CH7P7O4 (Pc), +1% biaxial strain in the (100) plane
functional: r2SCAN+D3(BJ)
strain energy Es: 0.236 meV atom⁻¹
average of the two in-plane principal stresses (tension taken as positive): 0.241 GPa

Mo3Se8V (P-6m2, No. 187)
functional: r2SCAN+D3(BJ)
lattice parameter along the a axis: 3.312 Å
cell parameter along the c axis: 25.86 Å
mass density: 6.558 g/cm³
mean distance to the closest neighbouring atom: 2.517 Å

CoGeNb (Pnma, No. 62)
functional: r2SCAN
lattice parameter along the a axis: 6.313 Å
lattice constant b: 3.727 Å
cell parameter along the c axis: 7.098 Å
mass density: 8.928 g/cm³
mean distance to the closest neighbouring atom: 2.441 Å
minimum first-shell coordination distance d_min of Co: 2.334 Å

BaCaBiBr (R-3m), on the lattice of BaCaSbBr
functional: r2SCAN
C13: 22.89 GPa
C33: 42.16 GPa
C44: 19.81 GPa
Poisson's ratio (Hill): 0.309
isotropic aggregate VP: 3.175 km/s
polycrystalline shear wave velocity: 1.671 km/s

S4V5 (I4/m, No. 87), under uniaxial strain of +1% in the [001] direction, other dimensions fixed
functional: r2SCAN
mean distance to the closest neighbouring atom: 2.345 Å
minimum first-shell coordination distance d_min of V: 2.327 Å
largest V–ligand distance in the first coordination shell: 2.621 Å

GePTe3 (R-3, No. 148)
functional: MACE-MPA-0+D3(BJ) (machine-learned potential)
remark: without LO-TO splitting
top zone-centre optical mode: 262 cm⁻¹

L12 FePd3, under uniaxial strain of -2.4% in the [110] direction, other dimensions fixed
functional: HISS
remark: doubtful: the run may have ended in a false, metastable or unconverged electronic or spin state
density of electronic states g(E) within roughly 0.2 eV on either side of the Fermi level: 0.299 states/eV per atom
spin polarization near the Fermi level: -53.64 %
maximum local spin moment: 3.913 Bohr magnetons
strain energy Es: 7.724 meV atom⁻¹
expt.: unstrained FePd3 (Cu3Au type, Pm-3m): ordered moment = 2.86 μB (for Fe)

AgFe4MnSe8 (F-43m, No. 216)
functional: PET-OMat-S (machine-learned potential)
remark: not the ground state
lowest optical-branch frequency at the BZ center (negative for an imaginary mode): -25.00 cm⁻¹